DFT results

Within PBEsol, hexagonal indium nitride (+3.6% shear strain between [1-100] and [11-20]) is found to have a strain energy per atom of 3.328 meV atom⁻¹ and a shear stress τ of 1.939 GPa.
Within r²SCAN0, ordered Mg0.2Cd0.8S0.4Se0.6 (space group Imm2, #44) (+1.5% biaxial strain in the (001) plane) (remark: doubtful: the k-mesh, or the interpolation on it, may be too coarse) is found to have a calculated E_gap of 2.86 eV.
Within PBEsol, ordered BaSn0.75Ge0.25O3 (space group P1, #1) (remark: doubtful: the cell and its end members may not have kept one structure) is found to have an E_mix (ref. BaGeO3 and BaSnO3, both P212121) of 7.497 meV atom⁻¹.
Within PET-OMAD-S+D3(BJ) (machine-learned potential), Mo3S2SeTe3 (space group Cm, #8) (at 2 GPa) (remark: without LO-TO splitting) is found to have a highest phonon wavenumber at q = 0 (without LO–TO splitting) of 412 1/cm.
Within PBEsol, AsAuTe4 (space group C2/m, #12) (-1.5% uniaxial strain along [100]) is found to have a maximum first-shell bond length around gold of 2.841 Å and an average Poisson strain of 0.585 %.
Ca2RuZn6 (space group P-3m1) was studied in SOGGA, where its V/N equals 17.4 A^3/atom.
CuMoPtTa (space group Pmmm, #47) was studied in PBEsol, where its DOS near E_F (about ±0.2 eV) equals 0.925 states/eV per atom, its ⟨v_F⟩ equals 3.815 10⁵ m/s, its Hill shear modulus equals 86.12 GPa, its Hill-averaged Young's modulus equals 231.3 GPa, its Hill-averaged Poisson ratio equals 0.343 and its longitudinal wave velocity of the polycrystalline aggregate equals 4.890 km s⁻¹.
ordered Mo0.375W0.625 (space group C2, #5) was studied in PBEsol, where its DOS near E_F (about ±0.2 eV) equals 0.530 states/eV per atom, its Hill shear modulus equals 140.6 GPa, its Hill-averaged Young's modulus equals 365.8 GPa, its Hill-averaged Poisson ratio equals 0.301, its longitudinal wave velocity of the polycrystalline aggregate equals 5.540 km s⁻¹ and its S-wave velocity of the polycrystalline material equals 2.954 km s⁻¹.
KHg2AlS4 (space group I222) was studied in r2SCAN, where its static ε_r equals 9.1.
Within r2SCAN, BaAgAl2Si (space group Imm2) (on the lattice of BaMgAl2Si) is found to have an average distance from each atom to its closest neighbor of 2.842 Å and a mean bond length between the Ag site and its 4 nearest neighbours of 2.735 Å.
Within SevenNet-l3i5 (machine-learned potential), BiRbSe2 (space group R-3m, #166) is found to have a lowest optical phonon frequency at Γ (imaginary shown as negative) of 44.56 1/cm.
ordered In0.2Ga0.8P0.4As0.6 (space group R3m, #160) was studied in PET-MAD-S 1.6 (machine-learned potential), where its lowest optical phonon frequency at Γ (imaginary shown as negative) equals 42.14 1/cm.
Hf2In3Mg6Zr (space group C2/m, #12) was studied in r²SCAN+rVV10, where its DOS near E_F (about ±0.4 eV) equals 0.411 states/eV per atom.
Within AM05, Ge2SnV3 (space group Imm2, #44) (remark: doubtful: it relaxed to a cell whose proportions differ from the given one's by over 8%) is found to have a net magnetization of 0.18 μB/atom.
Within PBEsol, C2Cr (space group P6_422, #181) (remark: without LO-TO splitting) is found to have a highest phonon wavenumber at q = 0 (without LO–TO splitting) of 734 1/cm.
Within PET-OMat-S (machine-learned potential), CaMgLi (space group I4mm) (remark: without LO-TO splitting) is found to have a highest phonon wavenumber at q = 0 (without LO–TO splitting) of 276 1/cm.
Within MACE-MPA-0 (machine-learned potential), As3GaIn3N (space group R3m, #160) is found to have an elastic stiffness c11 of 46.65 GPa, an elastic stiffness c12 of 82.68 GPa, an elastic stiffness c13 of 38.80 GPa, an elastic stiffness c33 of 117.4 GPa and an elastic stiffness c44 of 15.84 GPa.
Within HSE06, InRh2Ta (space group Fm-3m, #225) is found to have a lowest optical phonon frequency at Γ (imaginary shown as negative) of 42.41 1/cm.
KNaLi2Se2 (space group P4mm) was studied in LDA, where its calculated E_gap equals 2.03 eV.
Within PBEsol, TiSiC2 (space group P-4m2) (-0.5% uniaxial strain along [110]) is found to have a V/N of 11.6 A^3/atom.
titanium nitride (space group P-62m, #189) was studied in TPSS, where its DOS near E_F (about ±0.2 eV) equals 0.875 states/eV per atom.
AlB3N4 (space group Pm, #6) (-1.5% uniaxial strain along [001], other dimensions held) was studied in r²SCAN+rVV10, where its strain energy per atom equals 2.426 meV atom⁻¹ and its uniaxial normal stress (compression negative) equals -6.219 GPa.
La2PtGe (space group Amm2) was studied in rMS-RPBEl, where its DOS near E_F (about ±0.2 eV) equals 0.516 states/eV per atom and its ⟨v_F⟩ equals 3.353 10⁵ m/s.
Ba3MgO (space group Pm-3m) was studied in LDA, where its formation energy equals -1.24 eV atom⁻¹.
ordered Hf0.75Zr0.25 (space group Pmm2, #25) (on the lattice of Sc3Zr) was studied in HSE06, where its DOS near E_F (about ±0.2 eV) equals 0.519 states/eV per atom and its ⟨v_F⟩ equals 5.365 10⁵ m/s.
ordered AlAs0.2Sb0.8 (space group R3m, #160) was studied in r2SCAN, where its a-axis lattice constant equals 4.304 Å, its c equals 52.70 Å, its ρ equals 4.105 g cm⁻³, its average distance from each atom to its closest neighbor equals 2.608 Å, its shortest Al–neighbor distance in the first coordination shell equals 2.469 Å and its maximum first-shell bond length around aluminum equals 2.673 Å.
TiMoIr3Co3 (space group P-4m2) was studied in PBEsol, where its incompressibility equals 298 GPa.
Within PBEsol, Al2SiZr (space group I4/mmm, #139) is found to have an incompressibility of 118 GPa.
fergusonite lutetium tantalate (space group C2/c, #15) (-1% uniaxial strain along [001]) was studied in r2SCAN, where its strain energy per atom equals 1.090 meV atom⁻¹ and its uniaxial normal stress (compression negative) equals -2.957 GPa.
nine-layer rhombohedral barium ruthenate (+1.8% shear strain between [1-100] and [11-20]) was studied in PBEsol, where its lowest optical phonon frequency at Γ (imaginary shown as negative) equals 53.05 1/cm.
BCu2InSe2Te2 (space group P1, #1) was studied in PBEsol (remark: without LO-TO splitting), where its highest phonon wavenumber at q = 0 (without LO–TO splitting) equals 521 1/cm.
Within SCAN, Ge2Se3 (space group R-3m, #166) (remark: doubtful: it includes the strain energy of another functional's geometry) is found to have a formation energy of -0.17 eV atom⁻¹.